Computed values

Compound & Symmetry & Case & Theory & Remark & Result \\
\hline
francium potassium bromide Fr3KBr4 & Cmmm & +1.5% strain applied along the [010] axis & DFT-PBEsol & doubtful & hole mass (harmonic mean over directions) 1.206 m_e \\
intermetallic Au4AgAl & C2/m & - & DFT-r2SCAN & - & formation energy -0.15 eV/atom \\
C18H14O2Se2 & P-1 & - & HSE06+D3 & - & volume 11.0 Å³/atom \\
zirconium platinum sulfide ZrPt2S6 & C2/m & -0.5% strain applied along the [010] axis & r2SCAN+D3(BJ) & - & volume 20.0 Å³/atom \\